Task: estimate the r2SCAN+rVV10 result for Zn2SnSiN4 (space group Pmn21).
Answer: V/N 11.7 Å3/atom

Task: estimate the r2SCAN result for TiNb3Re2B4 (space group Pmm2).
Answer: E_form -0.68 eV atom⁻¹

Q: What does r2SCAN give for a (130) slab of V3CS (space group Cmcm)?
A: The work function φ is 4.19 eV.

Q: What does r2SCAN+rVV10 give for CsBa2Sr(CN2)(N3)F4 (space group Cmme)?
A: The total magnetic moment per atom is 0.00 μ_B/atom.

Q: What does HSE06, as a correction to r2SCAN+rVV10 give for a (010) slab of ordered Ge0.05Si0.95C (space group Pm)?
A: The electron affinity (EA) from the HSE06 hybrid functional is 3.06 eV.

Q: What does HSE06 give for Al4CO4 (space group Cmc21)?
A: The theoretical minimum direct band gap is 5.31 eV.

Q: What does r2SCAN give for Hg (space group P6/mmm) (nonmagnetic calculation)?
A: The density is 12.62 g/cm³, the crystal binding energy relative to isolated atoms is 0.46 eV atom⁻¹ and the electronic density of states at the Fermi level N(E_F) is 0.274 per eV per atom.
In the lab, Hg (rhombohedral, R-3m) shows a density of 14.24 g/cm³. In the lab, Hg (solid, R-3m) shows a cohesive energy of 15.45 kcal/mol (heat of sublimation at 0 K).

Task: estimate the r2SCAN result for Ba7PdIr8F48 (space group P1).
Answer: V/N 14.4 Å3/atom

Task: estimate the r2SCAN+rVV10 result for CdMn2FeTe4 (space group I-42m).
Answer: compression modulus 44 GPa

Task: estimate the HSE06 result for TiWSiO7 (space group P21).
Answer: theoretical bandgap energy 4.50 eV

Task: estimate the r2SCAN+rVV10 result for SbAs3S4F6 (space group Pbcm).
Answer: density 3.48 g/cm³, E_compound − E_competing phases 54 meV per atom and crystal binding energy relative to isolated atoms 3.49 eV atom⁻¹

Task: estimate the r2SCAN result for the (010) surface of BiMg16Sb7N24 (space group Pm).
Answer: surface energy γ 1.40 J/m^2

Task: estimate the HSE06 result for Sc2TeSe2 (space group Fddd).
Answer: theoretical minimum direct band gap 0.74 eV

Q: What does r2SCAN give for Hf5Ge2N4 (space group R-3m)?
A: The density is 12.10 g/cm³, the crystal binding energy relative to isolated atoms is 6.75 eV atom⁻¹ and the electronic density of states at the Fermi level N(E_F) is 0.204 per eV per atom.

Q: What does r2SCAN give for a (11-20) slab of MnAl2Si (space group P63/mmc)?
A: The work function φ is 4.44 eV.

Q: What does r2SCAN+rVV10 give for La3AlBr3 (space group Pm-3m)?
A: The compression modulus is 45 GPa.

Task: estimate the r2SCAN+U result for Sr3Fe2TiO8 (space group P4/mmm).
Answer: compression modulus 148 GPa

Q: What does r2SCAN+rVV10 give for ordered In0.25Ga0.75Te (space group P3m1)?
A: The E_form is -0.41 eV atom⁻¹.

Q: What does HSE06 give for Pb2O3 (space group P21/c)?
A: The theoretical minimum direct band gap is 2.27 eV, the theoretical E_g^SOC is 2.05 eV and the density is 9.84 g/cm³.
In experiments on Pb2O3 (P21/c), the density is 10.05 g/cm³ (298 K).

Task: estimate the r2SCAN+D4 result for P2S7 (space group P-1).
Answer: G 8 GPa and Young's modulus 20 GPa

Q: What does r2SCAN give for the (110) surface of LiSr23Zr4O32 (space group Cm)?
A: The surface energy γ is 0.62 J/m^2.

Task: estimate the r2SCAN result for the (107) surface of Ni3Ga2Al2 (space group I4/mmm) (no spin).
Answer: surface energy γ 1.26 J/m^2

Task: estimate the r2SCAN+rVV10 result for Pd2Ta5Mo2N6 (space group R3m).
Answer: compression modulus 300 GPa

Q: What does r2SCAN+U give for ZnFe2(SeO4)4 (space group P-1)?
A: The E_form is -1.03 eV atom⁻¹.